Computed values

reaction Ru(Me-amd)2* → Ru(Me-amd)* + Me-amd* on Ru(0001), Me-amd: N,N'-dimethylacetamidinate by RPBE//rev-vdW-DF2 (remark: this method puts whole depositions too far uphill) => energy change of the surface reaction, each species adsorbed on its own -0.49 eV
reaction step from Al(CH3)3Br* and MoO2Br* to Al(CH3)2Br* and MoO2(CH3)Br* on the Mo(111) facet by optB88-vdW//rev-vdW-DF2 (remark: this method puts whole depositions too far uphill) => energy change of the surface reaction, each species adsorbed on its own -1.18 eV